Simulation summary

With LAK on r2SCAN geometries, we obtain for an O atom (of a hydroxyl; neighbours Ga at 1.92 Å (which has 4 O), In at 2.21 Å (5 O); H at 0.992 Å; 0.99 Å from the defect) at interstitial H (charge -1; as a hydroxyl; nearest metals Ga at 2.5 Å, Zn at 2.7 Å, In at 2.8 Å, In at 3.1 Å and In at 3.1 Å) in low-density non-crystalline InGaZnO4 (mass density 4.75 g/cm³) (remark: such values missed their lab check; a learned potential made the glass; metals trap two of the electrons, and in HSE06 such forms are almost never as stable as charge +1; includes a lasting rearrangement of the glass) a quadrupole coupling C_Q of ¹⁷O of 6.28 MHz and a field-gradient asymmetry η of 0.72.